{"compound": "germanium", "system": "manganese at a substitutional site, at the measured lattice, charge -1, spin 2, about Cs symmetry, nucleus: Ge with 3 Ge at 2.43 to 2.45 Å and 1 Mn at 2.50 Å, 2.5 Å from the atom with the most spin", "method": "DD-PBE0 on HSE06 geometries", "net spin on the atom (in its Voronoi cell) [electrons]": -0.121}
{"compound": "reaction AlH(CH3)2* → AlH(CH3)* + CH3* on Al/Ni-terminated NiAl(110) precovered with 3.0 (EtCp) per nm²", "system": "1.64 nm² cell", "method": "r2SCAN+rVV10//rev-vdW-DF2", "remark": "the same calculation in rev-vdW-DF2 missed its lab check on clean surfaces' barriers; the saddle has no imaginary mode on a rigid slab; any barrier to entering the layer is left out", "energy of the transition state relative to the gas-phase reactant [eV]": -1.09}
{"compound": "reaction C2H6* → 2 CH3* on Sc/Si-terminated ScSi(010) (axes c < a < b)", "method": "harmonic transition-state theory on r2SCAN+rVV10//rev-vdW-DF2", "remark": "the same calculation in rev-vdW-DF2 missed its lab check on barriers", "log10 of the forward rate constant in s⁻¹ (200 °C)": -10.8, "log10 of the forward rate constant in s⁻¹ (300 °C)": -6.7, "log10 of the forward rate constant in s⁻¹ (400 °C)": -3.9, "log10 of the backward rate constant in s⁻¹ (300 °C, per site at unit coverages)": -9.5, "log10 of the reaction probability per collision from the gas (300 °C)": -18.0}
{"compound": "WSe2(1L)/Ga2Se3(1L) stack (polar Ga2Se3, α-In2Se3 prototype)", "system": "2×2 on √3×√3 cells, rotated by 30°, the polar layer strained to fit, the polar layer's dipole away from WSe2, which lies on its sixfold side", "method": "rev-vdW-DF2", "remark": "not checked against measurements", "electrostatic potential step (vacuum above minus below) [V]": -0.974}
{"compound": "α-phase PdCl2(110)", "system": "reaction Pd* + 2 Cl* + 2 HBr(g) → Pd vacancy + PdBr2(g) + 2 HCl(g) at a top Pd atom (originally bonded to 4 Cl), 1.55 nm² cell", "method": "HSE06-D3(BJ)//r2SCAN+rVV10", "remark": "r2SCAN+rVV10 missed its lab check on which materials etch; another spin state is close in energy", "overall reaction energy per atom removed [eV]": 5.04}
{"compound": "Ir atom inserted into amorphous HfAl2O5", "system": "charge 0, mean over cells", "method": "r2SCAN+rVV10 on r2SCAN geometries", "remark": "not checked against measurements; a learned potential made the glass; a lower path may be missing; the glass settles at the lowest site, which raises the barrier", "barrier to migrate 10 Å from its lowest site [eV]": 2.64}
{"compound": "restructured bare (0001) surface of β-Si3N4 following adsorption of 9.3 chlorine atoms per square nanometer", "system": "1.50 nm² cell", "method": "r2SCAN+rVV10", "remark": "a rebuilt layer, which a real surface needn't reach", "mean Bader charge before the modification (lifted surface Si bonded to 2 Cl of the added atoms) [e]": 3.05, "mean Bader charge after the modification (lifted surface Si bonded to 2 Cl of the added atoms) [e]": 3.11, "mean length of the intact back bonds to N before the modification (lifted surface Si bonded to 2 Cl of the added atoms) [Å]": 1.661, "mean length of the intact back bonds to N after the modification (lifted surface Si bonded to 2 Cl of the added atoms) [Å]": 1.750}
{"compound": "rutile SnO2", "space_group": "P42/mnm", "system": "Co on Sn's site, net spin 3 μB at charge 0 and 4 μB at charge -1, in a metastable form at charge 0", "method": "DFT-HSE06", "remark": "a lower electronic state was found; such values missed their lab check", "relaxation energy (charge 0, from the geometry of charge -1) [eV]": 0.77, "Huang Rhys factor (charge 0, from the geometry of charge -1)": 15, "effective phonon energy (charge 0, along the 0/-1 configuration coordinate) [meV]": 42, "relaxation energy (charge -1, from the geometry of charge 0) [eV]": 0.97, "Huang Rhys factor (charge -1, from the geometry of charge 0)": 19, "effective phonon energy (charge -1, along the 0/-1 configuration coordinate) [meV]": 45}
{"compound": "wurtzite beryllium monoxide", "system": "Ga_i diffusion, path: the lowest for long-range travel within one plane, charge +3", "method": "DFT-r2SCAN", "remark": "not checked against measurements", "migration barrier at a hydrostatic volume change of -1.5% [eV]": 2.167, "migration barrier at a hydrostatic volume change of +1.5% [eV]": 2.084, "migration barrier at -2% biaxial strain in the (001) plane [eV]": 2.133, "migration barrier at +2% biaxial strain in the (001) plane [eV]": 2.113, "migration barrier at -1% strain under uniaxial stress along [100] in the most favourable orientation [eV]": 2.123, "migration barrier at +1% strain under uniaxial stress along [100] in the most favourable orientation [eV]": 2.117}
{"compound": "elementary step Al(C2H5)3* → Al(C2H5)2* + C2H5* on RhAl(110) (Al/Rh termination) precovered with 5.9 Cl per nm²", "system": "1.01 nm² cell", "method": "harmonic transition-state theory on rev-vdW-DF2", "remark": "this method missed its lab check on clean surfaces' barriers; the layer rearranges into a higher form than its reference, and a lower one may exist; it may split as it lands; the saddle has no imaginary mode on a rigid slab; may be too fast, as any rise to the separated fragments isn't counted", "log10 of the forward rate constant in s⁻¹ (200 °C)": 8.5, "log10 of the forward rate constant in s⁻¹ (300 °C)": 9.2, "log10 of the forward rate constant in s⁻¹ (400 °C)": 9.7}
{"compound": "the intermediate in the aqueous cleavage of the Si-O bond of Si(OSiH3)2(O⁻)-OSiH3 (a cluster model of SiO2 in an alkali) by F⁻", "system": "3 further explicit waters, etchant at 1 mol/L, associative path; at this point: adduct", "method": "ωB97M-V/SMD//B3LYP-D4", "remark": "continuum solvation is poor at so high a charge", "Si-O Wiberg bond order (bond to the leaving group)": 0.45, "intrinsic atomic orbital charge on the central Si [e]": 1.85, "intrinsic atomic orbital charge on the leaving O [e]": -1.02, "Si-F Wiberg bond order (new bond)": 0.46}
{"compound": "V_Si with 4 H atoms added, near the interface of Si3N4 on Si(001)", "system": "3.8 Å into the Si from interface 1", "method": "DFT-r2SCAN", "remark": "one site in one model; the defect moves or rebonds away from this site; includes a wider rearrangement of the stack; the carrier is trapped on other atoms nearby; not checked against measurements", "binding energy (positive if bound) relative to 4 free H atoms (charge 0 before and after) [eV]": 12.15, "binding energy (positive if bound) relative to 4 free H atoms (Fermi level at the VBM of Si) [eV]": 12.15}
{"compound": "nitrogen adatom on the clean InAs (110) surface", "system": "coverage 0.64 per nm²", "method": "ωB97M-V//r2SCAN+rVV10", "remark": "the same calculation in r2SCAN+rVV10 missed its lab check; a bond of the surface opens", "adsorption energy (negative if bound) [eV]": -2.65, "adsorption energy (against half a free N2 molecule) [eV]": 2.36}
{"compound": "single iridium adatom at a close-packed step of Ag(100)", "method": "r2SCAN+rVV10", "remark": "the adatom is metastable, as it's lower once it enters or rearranges the surface", "distance to the nearest Ag atom (at the step's foot) [Å]": 2.62, "Bader charge (at the step's foot) [e]": -0.40, "magnitude of its Hirshfeld spin moment (at the step's foot) [μB]": 0.67}
{"compound": "zinc monoxide", "system": "lithium substituting for zinc paired with silver substituting for zinc, charge -1, spin 1/2, about Cs symmetry, nucleus: Zn with 4 O at 1.94 to 1.99 Å, 3.0 Å from the atom with the most spin, mean of 2 alike", "method": "DFT-HSE06", "remark": "the isotropic part lacks core polarization", "principal ⁶⁷Zn hyperfine value (smallest in size) [MHz]": -2.96, "principal ⁶⁷Zn hyperfine value (middle in size) [MHz]": -3.63, "principal ⁶⁷Zn hyperfine value (largest in size) [MHz]": -4.89}
{"compound": "Ir(Me-amd)(CO)2 adsorbed on Ir(111) precovered with 7.4 O per nm²", "system": "1.61 nm² cell, Me-amd: N,N'-dimethylacetamidinate", "method": "rev-vdW-DF2", "Ir-C bond length within the adsorbate [Å]": 1.88, "C-O bond length within the adsorbate [Å]": 1.15}
{"compound": "monoclinic HfO2", "space_group": "P21/c", "system": "Al on Hf's site next to Ta on Hf's site, charge +1, spin 1/2, about C1 symmetry, nucleus: Hf with 7 O at 2.03 to 2.31 Å, 2.31 Å from the atom with the most spin", "method": "r2SCAN on HSE06 geometries", "remark": "a lower, rearranged state exists", "net spin on the atom (in its Voronoi cell) [electrons]": -0.010}
{"compound": "α-cristobalite SiO2(101) surface with 4.9 single silanol groups per nm²", "system": "band of the skeletal bend at C bonded to three C and Ru (mixed with the skeletal bend at Ru bonded to five C and two O; the 4th highest in wavenumber of 4 such; one mode per cell) at the reacting site after the step O-H* + Ru(EtCp)(dmpd) → O-Ru(dmpd)* + EtCpH (dmpd = 2,4-dimethylpentadienyl), 1.6 nm² cell", "method": "r2SCAN+rVV10", "remark": "not checked against measurements; the product may have lower forms", "infrared intensity (per cell, field normal to the surface) [km/mol]": 0.0}
{"compound": "amorphous In-Ga-Zn oxide (In:Ga:Zn = 1:3:6)", "system": "O atom (bonded to 1 In, 1 Ga and 2 Zn; 3.54 Å from the defect) at an O vacancy holding one H (charge -1; as H on metal; the missing O was bonded to 1 In, 1 Ga and 2 Zn; nearest metals Zn at 1.5 Å, Ga at 1.7 Å, Zn at 2.0 Å, In at 2.6 Å and Ga at 3.5 Å)", "method": "DFT-r2SCAN", "remark": "not checked against measurements; a learned potential made the glass; metals trap two of the electrons, and in HSE06 such forms are almost never as stable as charge +1; without the cell's charged background, about 0.2 eV higher per unit of positive charge; with the core hole its sign may differ", "initial-state O 1s binding-energy shift (relative to its element's mean in the defect-free film) [eV]": 0.04, "initial-state O 1s binding-energy shift (relative to the same atom without the defect) [eV]": -0.17}
{"compound": "hafnium(IV) silicate", "space_group": "I41/amd", "system": "iron substituting for hafnium, charge -2, spin 2, about D2d symmetry, nucleus: Si with 4 O at 1.60 to 1.64 Å, 2.99 Å from the atom with the most spin, mean of 2 alike", "method": "r2SCAN on HSE06 geometries", "net spin on the atom (in its Voronoi cell) [electrons]": 0.001}
{"compound": "amorphous indium gallium zinc oxide with an atomic ratio of In:Ga:Zn = 3:1:1", "system": "Ga atom (bonded to 4 O; to 5 O without the defect; 2.09 Å from the defect) at an O vacancy (charge +2; the missing O was bonded to 1 In and 2 Ga; nearest metals Ga at 2.1 Å, Ga at 2.2 Å, In at 2.8 Å, In at 3.4 Å and In at 3.5 Å)", "method": "HSE06 on r2SCAN geometries", "remark": "such values missed their lab check; a learned potential made the glass", "quadrupole coupling C_Q of ⁷¹Ga [MHz]": -23.4}
{"compound": "Si(SiH3)2(OH)-H cluster (silicon model) with its Si-H bond oxidized by peracetic acid and HF in aqueous solution", "system": "3 further explicit waters, etchant at 1 mol/L, its parts already together, multistep oxidation", "method": "ωB97M-V/C-PCM//B3LYP-D4", "remark": "this method missed its lab check", "Gibbs energy of the reactant complex relative to the separated reactants (25 °C) [kJ/mol]": 21.3, "Gibbs energy of the first intermediate relative to the separated reactants (adduct, 25 °C) [kJ/mol]": 65.4, "Gibbs energy of the second transition state relative to the separated reactants (4 H transfers, 25 °C) [kJ/mol]": 70.8, "Gibbs energy of the second intermediate relative to the separated reactants (adduct, 25 °C) [kJ/mol]": 36.0, "Gibbs energy of the third transition state relative to the separated reactants (H-O forms, Si-H breaks, O-O breaks and 3 H transfers, 25 °C) [kJ/mol]": 107.2, "Gibbs energy of the product complex relative to the separated reactants (25 °C) [kJ/mol]": -437.3}
{"compound": "Ga2O3 with an amorphous structure", "system": "O atom (bonded to 3 Ga; 3.12 Å from the defect) at interstitial H (charge -1; as H on metal; nearest metals Ga at 1.5 Å, Ga at 2.5 Å, Ga at 2.8 Å, Ga at 3.0 Å and Ga at 3.2 Å)", "method": "DFT-r2SCAN", "remark": "not checked against measurements; a learned potential made the glass; usually not the lowest form at this charge; includes a lasting rearrangement of the glass; without the cell's charged background, about 0.2 eV higher per unit of positive charge; with the core hole its sign may differ", "initial-state O 1s binding-energy shift (relative to its element's mean in the defect-free film) [eV]": -0.10, "initial-state O 1s binding-energy shift (relative to the same atom without the defect) [eV]": 0.03}
{"compound": "the reaction SiH2I2* → SiH2I* + I* on Si-terminated CoSi2(111) precovered with 1.8 PF3 per nm²", "system": "1.12 nm² cell", "method": "harmonic transition-state theory on rev-vdW-DF2", "remark": "this method missed its lab check on clean surfaces' barriers; any barrier to entering the layer is left out", "log10 of the reaction probability per collision from the gas (300 °C, if the layer doesn't block it)": -3.8}